crystal & symmetry & system & method & remark & result & measured \\
\hline
Nb3Co & Pm-3n & neutral Co vacancy, 32-atom cell & DFT (r2SCAN) & - & mean outward shift of the defect site's first shell of neighbours 0.027 Å; largest shift of a host atom 0.029 Å & - \\
BiSb2Te4 & R-3m & neutral Te vacancy (6-fold site), 28-atom cell & vdW-DF2 & - & density of states within about 0.4 eV of the Fermi level 0.224 states/eV per atom & - \\
Ta4N5 & No. 87 & substitutional selenium impurity at the nitrogen site (Se(N)) (5-fold site), 1 out of 20 & DFT (r2SCAN) & - & density of states within about 0.4 eV of the Fermi level 0.188 states/eV per atom & - \\
BeHgS2 & No. 31 & (1 0 0) surface, film thickness 5.5 Å & DFT (r2SCAN) & - & electron affinity 4.03 eV & - \\
Sr2Rh3PdGe4 & No. 115 & neutral germanium vacancy (V(Ge)) (site 2 of 3), simulation box of 30 atoms & hybrid DFT (HSE06) & - & density of states within about 0.4 eV of the Fermi level 0.498 states/eV per atom & - \\
Zn4Al3 & No. 176 & (0001) surface, film thickness 4.6 Å & DFT-PBEsol & doubtful & density of states within about 0.2 eV of the Fermi level 0.494 states/eV per atom & - \\
Cd3ZnS3Se & No. 25 & - & DFT-PBEsol & - & volume 24.1 Å³ per atom & - \\
Sc4InBiN2 & No. 187 & - & DFT-PBEsol & - & bulk modulus 108 GPa & - \\
C40 CrSi2 & P6222 & Mg substituting for Si, 1 in 18 & DD-r²SCANH & doubtful: the moment doesn't fit the electron count, so bands are partly filled on this k-mesh & calculated widest gap near the Fermi level 0.231 eV; calculated gap between filled and empty levels 0.000 eV; net spin moment of the cell 1.25 μB; largest spin moment on one atom 0.462 μB & undoped CrSi2 (P6222): band gap 0.3 eV (300 K) \\
spinel Sc2MnS4 & - & neutral sulfur vacancy (V(S)), simulation box of 28 atoms & DFT (r2SCAN) & not the ground state; doubtful: the moment doesn't fit the electron count, so bands are partly filled on this k-mesh & net spin moment of the cell 18.36 μB; largest spin moment on one atom 4.339 μB & - \\
Mo2RhNi & No. 139 & (1 0 0) surface, film thickness 5.6 Å & DFT (LDA) & - & density of states within about 0.2 eV of the Fermi level 1.364 states/eV per atom & - \\
Hf5Fe4Al & P4/mmm & (101) surface, 12.2 Å film & DFT-PBEsol & - & surface energy 2.63 J/m² & - \\
CaZnO2 & No. 62 & (0 0 1) surface, film thickness 5.3 Å & rigid-ion Morse (force field) & - & surface energy 1.26 J/m² & - \\
RbEuS2O8 & No. 15 & neutral oxygen vacancy (V(O)) (site 2 of 4), simulation box of 48 atoms & hybrid DFT (HSE06) & - & calculated widest gap near the Fermi level 4.108 eV; calculated gap between filled and empty levels 0.043 eV; net spin moment of the cell 26 μB; largest spin moment on one atom 6.235 μB & - \\
HfSnSSe3 & - & neutral selenium vacancy (V(Se)) (site 3 of 3) in a sheet, simulation box of 24 atoms & DFT (r2SCAN) & doubtful & electron affinity 5.24 eV & - \\
MgAg2Zn & No. 225 & (1 1 0) surface, film thickness 6.8 Å & DFT-PBEsol & - & density of states within about 0.2 eV of the Fermi level 0.403 states/eV per atom & - \\